DFT results

Sb$_2$MnO$_5$ (Cmc2$_1$) by PBE+U -> net magnetization 0.00 μB per atom
InAlCO (R3m), at 20 GPa by DFT (PBEsol) -> unit-cell edge length a 3.317 Å, c lattice constant 15.64 Å, calculated density 5.675 g/cm³, avg. NN distance r$_{NN}$ 1.923 Å, mean distance between the indium site and the 4 closest atoms 2.077 Å
AlSnS$_2$F (P4/mmm) by DFT (LDA) -> volume per atom 16.5 Å³/atom
TiS$_2$, sheet, on the lattice of TiSe2 by DFT (PBEsol) -> ionisation energy 6.13 eV
GaNiCd$_2$O$_5$ (Ima2) by PBE+U -> E$_{form}$ -1.46 eV per atom
B$_6$P (R$\bar{3}$m), +2% biaxial strain in the (10-10) plane, other dimensions held by DFT (PBEsol) -> static ε$_r$ 7.9
Ag$_2$BaSe$_2$ (I4/mmm) by DFT (PBE) -> E$_{form}$ -0.86 eV per atom
ordered ZrSnS$_{3.5}$Se$_{0.5}$ (P3m1), at 0.5 GPa by r2SCAN+D3(BJ) -> unit-cell edge length a 3.671 Å, c lattice constant 23.57 Å, calculated density 4.365 g/cm³, avg. NN distance r$_{NN}$ 2.573 Å, minimum first-shell coordination distance d$_{min}$ of Se 2.680 Å, longest Se bond length in the first coordination shell 2.680 Å
ordered CdSe$_{0.5}$Te$_{0.5}$ (P3m1) by Stillinger-Weber (force field) (remark: without LO-TO splitting) -> ω$_{max}$(Γ) 241 cm-1
SnSi$_2$Ge$_3$ (I$\bar{4}$m2) by DFT (PBE) -> unit-cell edge length a 4.093 Å, c lattice constant 17.42 Å, calculated density 4.468 g/cm³, avg. NN distance r$_{NN}$ 2.481 Å, minimum first-shell coordination distance d$_{min}$ of Sn 2.625 Å, longest Sn bond length in the first coordination shell 2.625 Å
ordered In$_{0.25}$Al$_{0.75}$Sb (Amm2), +1% uniaxial strain along [001] by PET-OMAD-S (machine-learned potential) -> strain energy per atom 0.483 meV atom⁻¹, uniaxial stress σ (positive in tension) 0.505 GPa
ordered Zr$_{0.75}$Ti$_{0.25}$Se$_2$ (I$\bar{4}$2m) by DFT (PBE) (remark: doubtful: it includes the strain energy of another functional's geometry) -> E$_{form}$ -1.03 eV per atom